r²SCAN+D3(BJ)+SOC gives a neutral Sb antisite on the P site (Sb_P) (next to 5 In) in Al1 In2 P2 Sb1 in I4mm (30-atom simulation cell) a N(E) within ~0.4 eV of E_F of 0.266 states/eV per atom.
DFT-PBEsol predicts that an O atom occupying a N lattice site (O_N) (site 1 of 6) in Hf1 N2 Zr1 in Pm (on 1 of 12 sublattice sites) has a N(E) within ~0.4 eV of E_F of 0.313 states/eV per atom.
DFT (LDA) predicts that Th4AsP3Te4 in I-42m (remark: doubtful) has a N(E) within ~0.4 eV of E_F of 0.275 states/eV per atom.
DFT (LDA) gives Ge1 Si2 Sn1 in P3m1 a N(E) within ~0.4 eV of E_F of 0.138 states/eV per atom.
DFT-PBEsol predicts that a P atom occupying a C lattice site (P_C) (next to 1 Nb and 3 Si) in C3 Nb1 Si2 in P3m1 (on 1 of 12 sublattice sites) has a N(E) within ~0.4 eV of E_F of 0.320 states/eV per atom.
rSCAN predicts that the neutral Ba vacancy (V_Ba) in cubic double perovskite Ba2MgReO6 (30-atom simulation cell) (remark: doubtful) has a N(E) within ~0.4 eV of E_F of 0.180 states/eV per atom and a spin polarization near E_F of 47.00 %.
DFT-r2SCAN predicts that a neutral N interstitial (N_i) in Ti1 W1 in P21/m (32-atom simulation cell) has a N(E) within ~0.4 eV of E_F of 1.020 states/eV per atom.
DFT-PBE gives a Ga atom occupying an Al lattice site (Ga_Al) in Al1 Ba1 Ge1 in P-6m2 (at a (0001) biaxial strain of +2.25% (ordered structure's axes), site fraction 1/8) a N(E) within ~0.4 eV of E_F of 0.554 states/eV per atom.
DFT-PBEsol predicts that the neutral Ti vacancy (V_Ti) (next to 6 N) in C1 N4 Ti5 in C2/m (30-atom simulation cell) has a N(E) within ~0.4 eV of E_F of 0.298 states/eV per atom.
DFT (LDA) predicts that In3 Ni2 in P-3m1 has a N(E) within ~0.4 eV of E_F of 0.330 states/eV per atom.
PBEsol+D3 gives Ca2 Ge1 Sn1 in Amm2 a N(E) within ~0.4 eV of E_F of 0.461 states/eV per atom.
DFT-PBEsol gives a substitutional Pb impurity (Pb_Bi) in rhombohedral Bi (6.25% Pb doping) (remark: doubtful) a N(E) within ~0.4 eV of E_F of 0.316 states/eV per atom.
rev-vdW-DF2 gives a Bi atom occupying a Se lattice site (Bi_Se) in Pt1 Se1 Te1 in P3m1 (on 1 of 9 sublattice sites) (remark: doubtful: the average over energy may be far from the value at the Fermi level itself, and can even change the other way) a N(E) within ~0.4 eV of E_F of 0.304 states/eV per atom.
DFT-PBE gives Sc substituting for Ti in TiPtS2Se2 in P-3m1 (1 in 4) a N(E) within ~0.4 eV of E_F of 0.235 states/eV per atom.
DFT-PBEsol gives Bi1 In2 in P-6m2 a N(E) within ~0.4 eV of E_F of 0.481 states/eV per atom.
rev-vdW-DF2 predicts that Mo1 Si8 W3 in P2/m has a N(E) within ~0.4 eV of E_F of 0.125 states/eV per atom.